DFT results

DFT-r2SCAN predicts that a (211)-oriented Fe3Pd surface [Fm-3m, cubic] has a work function of 4.25 eV.
DFT-r2SCAN gives a (10-11)-oriented PdHg surface [P6_3/mmc, hexagonal] a work function of 4.63 eV.
DFT-r2SCAN gives a (01-15)-oriented Ti3TaN4 surface [R-3m, rhombohedral] a work function of 3.41 eV.
r2SCAN+rVV10 predicts that a (02-21)-oriented AuSn2 surface [P-3m1, trigonal] has a work function of 4.26 eV.